{"compound": "monoclinic Al₂Ga₂InN₅", "space_group": "Cm", "method": "r2SCAN+rVV10", "remark": "doubtful: it includes the strain energy of another functional's geometry", "mixing energy relative to Ga₃Al₂N₅ and In₃Al₂N₅ in the Cm structure [meV/atom]": 14.39}